Calculated properties

O(2×1)/Mo(110) (θ = 0.50 ML, threefold hollow), reaction HfCl4 → HfCl3* + Cl* (dissociative adsorption), slab model with a 1.12 nm² lateral cell; rev-vdW-DF2//r2SCAN+rVV10 (remark: not checked against measurements; other bonds change too); energy of the product relative to the separated reactants: -2.34 eV
reaction CCHC* → CHC* + C* on Ru(0001) precovered with 3.9 CN per nm², slab area 1.02 × 10⁻¹⁴ cm² per cell; RPBE//rev-vdW-DF2 (remark: not checked against measurements; the layer rearranges into a higher form than its reference, and a lower one may exist); ΔEr (each adsorbed species calculated separately): 0.39 eV
a-SiO2 with a surface OH coverage of 4.1 per nm², reaction [C4H7O2]* + Ru(tmm)(CO)3 → [C4H7O2]Ru(tmm)(CO)2* + CO (Ru(tmm)(CO)3 = tricarbonyl(trimethylenemethane)ruthenium) at a full inhibitor layer of butanoic acid (bound by nPrCOOH + OH* → C4H7O2* + H2O; 3.4 per nm²), 1.45 nm² of surface per supercell; HSE06-D3(BJ)//r2SCAN+rVV10 (remark: not checked against measurements; one patch of a glass that a learned potential made; the slab has a lower form); reaction energy before product desorption, relative to the separated reactants: 0.85 eV; ΔE, separated reactants → separated products: 1.06 eV
splitting of CCCO* into co-products C2* and CO* on the (211) face of rhodium; rev-vdW-DF2 (remark: not checked against measurements); ΔEr (each adsorbed species calculated separately): -0.76 eV
bare (100) face of TiN, reaction BuNH2 → C4H10N* + H* (by C-H scission, with the H going to the surface's N; BuNH2 = butylamine), 1.16 nm² of surface per supercell; rev-vdW-DF2//r2SCAN+rVV10 (remark: not checked against measurements); reaction energy before product desorption, relative to the separated reactants: 0.12 eV
Si(111) with one H on each top Si atom, etch step (*Si)SiHF2 → *SiH + SiF2(g) (SiF2 leaving), periodic surface cell, 1.15 nm² in area; HSE06-D3(BJ)//r2SCAN+rVV10 (remark: not checked against measurements); E_rxn to the adsorbed product state: 1.53 eV